{"formula": "Li5Sc4TiIr4InSn5", "sg": "I-4, No. 82", "xc": "r²SCANh, of the electrons alone, at long wavelengths", "index of refraction": 4.252, "double refraction": 0.023}
{"formula": "Y2W3O12 (yttrium tungstate)", "sg": "Pba2, No. 32", "xc": "r²SCAN0, of the electrons alone, at long wavelengths", "index of refraction": 1.697, "double refraction": 0.037}
{"formula": "La2YTa2NbO12", "sg": "C2/c, No. 15", "xc": "HSEsol, of the electrons alone, at long wavelengths", "index of refraction": 2.051, "double refraction": 0.107}
{"formula": "K2Cr3Hf4Si3O24", "sg": "C2", "xc": "r²SCAN, of the electrons alone, at long wavelengths", "index of refraction": 1.839, "double refraction": 0.044}
{"formula": "SrMn(CO3)2", "sg": "R-3c, No. 167", "xc": "HSE06, on the structure from r²SCAN+U, of the electrons alone, at long wavelengths", "index of refraction": 1.653, "double refraction": 0.183}
{"formula": "NaAlSi6O(CN2)4N6", "sg": "P21, No. 4", "xc": "PBE0, of the electrons alone, at long wavelengths", "index of refraction": 1.716, "double refraction": 0.297}
{"formula": "Na2MgMnF6", "sg": "Pna21, No. 33", "xc": "HSE06, on the structure from r²SCAN+U, of the electrons alone, at long wavelengths", "index of refraction": 1.409, "double refraction": 0.004}
{"formula": "Bi2Ti2O7 (bismuth pyrotitanate)", "sg": "P41212, No. 92", "xc": "r²SCANh, of the electrons alone, at long wavelengths", "index of refraction": 2.478, "double refraction": 0.017}
{"formula": "Pb3Bi2Te6", "sg": "P3112, No. 151", "xc": "r²SCAN, of the electrons alone, at long wavelengths", "index of refraction": 5.149, "double refraction": 0.198}
{"formula": "CoTiTa2O8", "sg": "C2/m, No. 12", "xc": "HSE06, on the structure from r²SCAN+U, of the electrons alone, at long wavelengths", "index of refraction": 2.275, "double refraction": 0.326}
{"formula": "Na8SrCaFe6(PO4)8", "sg": "P-1, No. 2", "xc": "HSE06, on the structure from r²SCAN+U, of the electrons alone, at long wavelengths", "index of refraction": 1.658, "double refraction": 0.025}
{"formula": "TiVO4", "sg": "P-421m", "xc": "HSE06, on the structure from r²SCAN+U, of the electrons alone, at long wavelengths", "index of refraction": 2.613, "double refraction": 0.043}